With ωB97M-V//r²SCAN+rVV10, we obtain for the ligand transfer F* + Al(CH3)3 → CH3* + AlF(CH3)2, which hands CH3 to a top Al atom (originally bonded to 2 O and 2 F; already with 1 CH3 in place of as many F) on fluorinated α-Al<sub>2</sub>O<sub>3</sub>(0001), θ(F) = 10.2 nm⁻² (1.37 nm² cell) (remark: r2SCAN+rVV10 missed its lab check on barriers; a higher saddle may lie on the way; a lower path may exist; the saddle may be that of another motion; the starting surface has a lower form) an activation barrier (from the adsorbed state) of 0.78 eV and a transition-state energy (relative to the separated reactants) of -0.57 eV.